Q: What does scalar-relativistic PBE0 give for the isolated neutral Ge–Ba diatomic system (lowest electronic state found, relative to the separated-atom limit) (remark: not checked against measurements)?
A: The V(r = 0.3 Å) is 10430.1 eV, the V(r = 0.35 Å) is 7072.8 eV, the V(r = 0.4 Å) is 4913.0 eV, the V(r = 0.45 Å) is 3451.4 eV, the V(r = 0.5 Å) is 2505.6 eV and the V(r = 0.6 Å) is 1417.2 eV.

Task: estimate the a collision-limit estimate on ωB97M-V//PBE0-D3(BJ) result for the gas-phase reaction CuCl(PH3) → CuCl + PH3 (remark: not checked against measurements).
Answer: log10 of an upper bound on the high-pressure rate constant in s⁻¹ at 200 °C -0.3, log10 of an upper bound on the high-pressure rate constant in s⁻¹ at 300 °C 2.8 and log10 of an upper bound on the high-pressure rate constant in s⁻¹ at 400 °C 4.9

Task: estimate the ωB97M-V/C-PCM//B3LYP-D4 result for the aqueous oxidation of the Si-H bond of SiF3-H by HO2⁻ (3 further explicit waters, etchant at 1 mol/L, multistep oxidation) (remark: this method missed its lab check; probably too high, as this functional overestimates saddles with a long O-O bond).
Answer: Gibbs free energy barrier at 25 °C (largest rise from the reactants or any preceding minimum, including off-path minima) 88.5 kJ mol⁻¹ and per-bond log10 TST rate (rate in s⁻¹) for 1 M etchant at T = 25 °C -2.7

Task: estimate the PBEsol ΔSCF on r2SCAN+rVV10 geometries result for a Mo atom (bonded to 2 O and 2 Cl, and to 2 Mo of the surface) of intact adsorbed MoO2Cl2 on bare Mo(110) (coverage 0.89 per nm²) (remark: not checked against measurements; partly dissociated, with a bond stretched by over 18%; at best metastable, as a reacted form is lower; less sure for a transition metal in a compound).
Answer: binding-energy shift ΔEB of the Mo 3d5/2 level from that of Mo bound to 2 O and 2 Cl in gaseous MoO2Cl2 after addition of the adsorbate-free surface's work function φ -6.31 eV

Task: estimate the DD-r2SCAN result for Si on the P site in zinc blende indium(III) phosphide (spin-polarized, total moment 1 μB at charge state 0 and 0 μB at charge state -1) (remark: from an extrapolated curve; such barriers missed their lab check, and real ones can be far lower).
Answer: classical activation energy for electron capture at charge 0, from the CC diagram 0.91 eV, classical barrier for hole capture at charge state -1 (configuration-coordinate diagram) 0.07 eV and Marcus barrier for hole capture in charge state -1 0.04 eV

Task: estimate the DD-PBE0 result for interstitial O2 in a-InGaZnO with In:Ga:Zn = 3:1:2 (cavity-adjacent site, triplet η¹-O2 on In when q = 0, r(In–O) = 2.59 Å, terminal O not metal-coordinated) (remark: a learned potential made the glass; not checked against measurements, and a related check on crystals missed; one site in one model).
Answer: (−2/0) defect level below the bottom of the conduction band 0.62 eV, (−1/0) defect level below the bottom of the conduction band 0.78 eV and (−2/−1) defect level below the bottom of the conduction band 0.46 eV

Q: What does HSE06 on r2SCAN geometries give for an O atom (bonded to 3 In and 1 Zn at 1.99 to 2.28 Å) in amorphous phase of In-Ga-Zn-O with 4:1:1 cation stoichiometry (quenched structure 3, no defects) (remark: such values missed their lab check; a learned potential made the glass)?
A: The ¹⁷O quadrupolar coupling constant C_Q is -1.27 MHz.

Q: What does DD-r2SCAN give for an O self-interstitial in α-aluminium oxide (space group R-3c) (lowest-energy structure taken separately for each charge) (remark: the supercell may bias an open shell's anisotropy; not checked against measurements)?
A: The slope of defect formation energy vs. (001) biaxial tensile strain, charge state +1, Fermi level at VBM is -190 meV/%, the strain derivative of the defect formation energy for uniaxial stress along [100] (tensile strain positive), charge state +1, EF at the VBM, minimum over defect orientations is -121 meV/% and the strain coefficient of the formation energy (tension positive) for uniaxial loading along [100] with free lateral relaxation, most positive over orientations, charge +1, Fermi level at EV is -40 meV/%.

Q: What does ωB97X-D3(BJ) give for the metathesis reaction SiHCl3 + BCl3 → SiCl4 + BHCl2 in the gas phase?
A: The d(Si–Cl) of the new bond in the first product is 2.02 Å, the Si–Cl Mayer bond order in the first product (new bond) is 1.25, the Hirshfeld atomic charge of silicon in product 1 is 0.34 e, the length of the new boron–hydrogen bond in the second reaction product is 1.19 Å, the B–H Mayer bond order in the second product (new bond) is 0.98 and the Hirshfeld atomic charge of B in the second reaction product is 0.16 e.

Q: What does HSE06 on r2SCAN geometries give for an O atom (bonded to 2 In and 1 Zn; 2.37 Å from the defect) at interstitial H (charge +1; as a hydroxyl; nearest metals Zn at 2.3 Å, Zn at 2.5 Å, In at 2.5 Å, In at 2.6 Å and In at 2.8 Å) in a-InGaZnO4 (remark: such values missed their lab check; a learned potential made the glass)?
A: The ¹⁷O quadrupolar coupling constant C_Q is 3.31 MHz.

Q: What does HSE06 hybrid DFT give for rhodium monotelluride (space group P6_3/mmc) (remark: not checked against measurements)?
A: The spin-summed Fermi surface area is 27.1 Å⁻², the vF (Fermi-surface average) is 8.00 ×10⁵ m/s and the Fermi-level DOS per atom is 0.494 states/(eV atom).

Task: estimate the ωB97M-V/SMD//B3LYP-D4 with no outer waters result for aqueous [Pb(OH)3]⁻ (distorted trigonal pyramidal, singlet).
Answer: lowest Pb–OH WBI 0.49 and WBI_max(Pb–OH) 0.52

Task: estimate the r2SCAN+rVV10 result for vacancy-compensated Sc-doped HfO2 (monoclinic, P21/c) with 6.25% Sc on cation sites and 1.56% vacancies on O sites (in-plane cell vectors of the polar phase's (001) plane scaled by -2% biaxial strain, own orientation of lowest energy, one special quasi-random Hf30Sc2O63 cell).
Answer: effective CN of Sc 6.0, mean Sc bond length 2.103 Å, effective CN of Hf 6.6, mean Hf bond length 2.104 Å, effective CN of O 3.4 and mean O bond length 2.104 Å

Task: estimate the HSE06 on r2SCAN geometries result for SiGe (F-43m) with Tl replacing 3.12% of the Si atoms (7.3×10²⁰ cm⁻³) (ordered alloy phase, periodic dopants in the neutral charge state, undoped r2SCAN lattice vectors, spin-orbit effects omitted) (remark: not checked against measurements).
Answer: valence band maximum minus Fermi energy for the pristine crystal with an equal number of holes in the rigid-band picture 0.291 eV and g(EF) of the undoped host in the rigid-band model at equal hole concentration 4e+21 per eV per cm³

Q: What does optB88-vdW//rev-vdW-DF2 give for the reaction SiN(C(CH3)(NCH(CH3)2))(CH(CH3)2)* → iPr-amd* + Si* on Co/Si-terminated CoSi(100) (iPr-amd: N,N'-diisopropylacetamidinate) (remark: not checked against measurements)?
A: The reaction energy with each species adsorbed separately is -0.50 eV.

Task: estimate the RPBE//rev-vdW-DF2 result for the reaction CH2NH2* → CHNH2* + H* on Mo/N-terminated β-Mo2N(001) (remark: not checked against measurements; the program warned about an electronic state).
Answer: reaction energy with each species adsorbed separately 0.32 eV

Task: estimate the a collision-limit estimate on PBE0-D3(BJ) result for the gas-phase reaction TaCl4(NEt2) → TaCl4 + NEt2 (remark: not checked against measurements).
Answer: log10 of an upper bound on the high-pressure rate constant in s⁻¹ at 200 °C -13.0, log10 of an upper bound on the high-pressure rate constant in s⁻¹ at 300 °C -7.3 and log10 of an upper bound on the high-pressure rate constant in s⁻¹ at 400 °C -3.2

Q: What does PBE0-D3(BJ)//ωB97X-D3(BJ) give for gaseous iPrCpH (name: 1-isopropylcyclopentadiene)?
A: The vertical ionization potential is 7.88 eV and the adiabatic IP is 7.64 eV.

Q: What does HSE06 hybrid DFT give for oxygen vacancy in amorphous indium–gallium–zinc oxide (In:Ga:Zn atomic ratio 2:1:2) (site-averaged) (remark: a learned potential made the glass; not checked against measurements)?
A: The lowest single-hop vacancy migration barrier, charge +2 is 0.60 eV.

Q: What does r2SCAN meta-GGA give for a Zn atom (neighbours O at 1.95, 1.96 and 2.06 Å; H at 1.69 Å; nearest metal Zn at 2.74 Å; 1.69 Å from the defect) at an O vacancy holding one H (charge +1; as H on metal; the missing O was bonded to 2 In and 2 Zn; nearest metals Zn at 2.2 Å, In at 2.2 Å, Zn at 2.6 Å, Zn at 2.6 Å and In at 2.7 Å) in amorphous In-Ga-Zn oxide (In:Ga:Zn = 5:1:6) (remark: not checked against measurements; a learned potential made the glass; without the cell's charged background, about 0.2 eV higher per unit of positive charge; with the core hole its sign may differ)?
A: The initial-state Zn 1s binding energy relative to the average for zinc in the defect-free film is 0.63 eV and the ΔEB(Zn 1s, initial state) with respect to the same site in the defect-free cell is 0.47 eV.

Task: estimate the LAK on r2SCAN geometries result for an In atom (neighbours O at 2.12, 2.16, 2.19, 2.24, 2.25 and 2.27 Å; nearest metal Ga at 3.29 Å; 4.89 Å from the defect) at an O vacancy (charge +1; the missing O was bonded to 2 In and 2 Ga; nearest metals Ga at 1.8 Å, Ga at 2.2 Å, In at 2.5 Å, In at 2.6 Å and In at 3.6 Å) in amorphous In-Ga mixed oxide with a molar In-to-Ga ratio of 3:1 (remark: a learned potential made the glass; it may ionize in a larger cell; this form is never the stable one in HSE06).
Answer: l = 0 component of the spin population in the atom's PAW augmentation sphere 0.004 electrons, l = 1 projected spin population in the atom's PAW augmentation sphere 0.002 electrons and l = 2 spin population in the atom's PAW augmentation sphere 0.001 electrons

Task: estimate the HISS result for interstitial O in amorphous In-Ga-O with an In/Ga atomic ratio of 1/2 (at a site where it rests at charge 0 as a peroxide ion, with O bonded to Ga at 2.01 Å, Ga at 2.10 Å, In at 2.45 Å, and O bonded to Ga at 1.94 Å, In at 2.33 Å) (remark: a learned potential made the glass; not checked against measurements, and a related check on crystals missed; a single hole may be bound too weakly; one site in one model).
Answer: U_eff -1.14 eV

Q: What does r2SCAN-D4/SMD//B3LYP-D4 give for OH⁻-induced splitting of Zr(OH)2F-OZr(OH)3 (ZrO2 model cluster) at its Zr–O bond under aqueous conditions (microsolvated by 3 additional H2O, c(etchant) = 1 mol/L, bond hydrolysis) (remark: this method missed its lab check; the change with temperature is unreliable; the metal has fewer neighbors than in many solids, so may react far more easily than its film; the metal may hold too few waters; ωB97M-V's barriers on metals are below measured ones; forms with a further bridge, which can be much lower, were left out)?
A: The per-bond log10 TST rate (rate in s⁻¹) for 1 M etchant at T = 80 °C is 5.7.

Q: What does PBEsol on rescaled r2SCAN geometries give for a pair of substitutional sulfur atoms on the Cu sublattice of copper (space group Fm-3m) (supercell with 108 lattice sites) (remark: not checked against measurements; the two sharing one site, which wasn't tried, may be lower; the interaction reaches far, so further shells and periodic images may matter; only an order of magnitude, with no vibrational entropy)?
A: The equilibrium log₁₀[c_pair/(c1 c2)] in dilute solution at 100 °C (c1 and c2 for unpaired atoms, all concentrations per host atom) is 4.8 and the equilibrium log₁₀[c_pair/(c1 c2)] in dilute solution at 400 °C (c1 and c2 for unpaired atoms, all concentrations per host atom) is 3.0.

Task: estimate the r2SCAN+rVV10 result for a polar Pca2_1 Hf0.5Zr0.5O2(001) slab between the Ti faces of two TiN(111) electrodes shorted together (8 cation planes thick, ordered alloy, rock-salt TiN strained to fit the film, abrupt single-domain model, polarization counted from cubic fluorite, polarized from bottom to top, with one O vacancy between cation planes 1 and 2 from the bottom, on a site that is threefold in the bulk, one per 79 Å², neutral cell) (remark: not checked against measurements; the film became distorted at an interface).
Answer: distance from the vacancy to the nearest Zr atom after relaxation 2.12 Å, distance from the vacancy to the nearest O atom after relaxation 2.42 Å and distance from the vacancy to the nearest Hf atom after relaxation 1.86 Å

Q: What does r2SCAN meta-GGA give for an O atom (bonded to 1 In and 3 Zn; 3.61 Å from the defect) at interstitial H (charge -1; as a hydroxyl; nearest metals Zn at 2.5 Å, Zn at 2.6 Å, Zn at 2.7 Å, In at 2.8 Å and Zn at 3.0 Å) in amorphous In-Zn mixed oxide with a molar In-to-Zn ratio of 1:1 (remark: not checked against measurements; a learned potential made the glass; it may ionize in a larger cell; metals trap two of the electrons, and in HSE06 such forms are almost never as stable as charge +1; includes a lasting rearrangement of the glass; without the cell's charged background, about 0.2 eV higher per unit of positive charge; with the core hole its sign may differ)?
A: The initial-state O 1s binding energy relative to the average for oxygen in the defect-free film is -0.08 eV and the ΔEB(O 1s, initial state) with respect to the same site in the defect-free cell is -0.05 eV.

Task: estimate the non-spin-polarized r2SCAN+rVV10//rev-vdW-DF2 result for CH3C(C)CH* + O* -> CH2C(C)CH* + OH* on Ru (10-15) (remark: the same calculation in rev-vdW-DF2 missed its lab check; these minima needn't be the lowest).
Answer: forward activation energy from the local minimum immediately preceding the transition state 1.044 eV and barrier of the reverse reaction from the nearest minimum on the product side of the transition state 0.406 eV

Q: What does scalar-relativistic Hartree-Fock give for the isolated neutral Be–Ru diatomic system (lowest electronic state found, relative to the separated-atom limit) (remark: not checked against measurements)?
A: The V(r = 0.9 Å) is 50.21 eV, the V(r = 1 Å) is 31.47 eV, the V(r = 1.1 Å) is 19.80 eV, the V(r = 1.2 Å) is 12.81 eV, the V(r = 1.3 Å) is 8.191 eV and the V(r = 1.4 Å) is 5.086 eV.

Task: estimate the harmonic transition-state theory on optB88-vdW//rev-vdW-DF2 result for the reaction AlF2* → AlF* + F* on Ir(111) (remark: the same calculation in rev-vdW-DF2 missed its lab check on barriers).
Answer: log10 of the forward rate constant in s⁻¹ at 200 °C -1.3, log10 of the forward rate constant in s⁻¹ at 300 °C 1.1, log10 of the forward rate constant in s⁻¹ at 400 °C 2.8 and log10 of the reverse reaction rate per site in s⁻¹ at unit coverages and 300 °C 10.9

Task: estimate the r2SCAN+rVV10 result for Ru(EtCp)2 adsorbed on fluorinated wurtzite ZnO(10-10), with 11.9 F per nm² (molecularly adsorbed at 0.50 per nm²) (remark: the surface is metastable, as it has a lower form; a bond of the surface opens).
Answer: slab deformation energy 1.62 eV, deformation energy of the adsorbate 0.39 eV, E_int between the deformed adsorbate and surface -3.73 eV and Ec^nl contribution to E_ads -0.67 eV

Q: What does r2SCAN with HSE06 band edges give for interstitial B in HfZrO4 (space group Cmmm) (remark: a lower state may be missing; the host's gap may be too narrow)?
A: The (−3/+3) defect level above the top of the valence band is 4.46 eV and the (−3/+3) defect level below the bottom of the conduction band is 0.83 eV.

Q: What does HSE06 hybrid DFT give for Pt in an interstitial position in β-trisilicon tetranitride (space group P6_3/m) (charge -1, spin 1/2, about C3h symmetry, nucleus: N with 3 Si at 1.74 to 1.77 Å, 2.55 Å from the atom with the most spin, mean of 3 alike) (remark: this charge is never the stable one)?
A: The isotropic ¹⁴N hfcc is 13.4 MHz, the dipolar hyperfine coupling T of ¹⁴N (A∥ = A_iso + 2T) is 4.28 MHz, the quadrupolar coupling constant CQ for nitrogen-14 is -1.62 MHz, the EFG asymmetry (Vxx − Vyy)/Vzz is 0.12, the site spin magnetisation (Voronoi-cell integration) is 0.081 electrons and the local s-channel spin population (PAW-sphere projection) is 0.005 electrons.